Simulation summary

| compound | case | theory | remark | coating-induced spin moment change of the ferromagnetic slab [μB per molecule] |
|---|---|---|---|---|
| bare Ni(111) | ordered monolayer of the thiol C11H22S (R-SH → RS* + ½ H2, R = undec-10-enyl), 5.5 molecules per nm², 2 per cell | optB88-vdW on rev-vdW-DF2 geometries | not checked against measurements; uncertain by about 0.2 μB | -0.3 |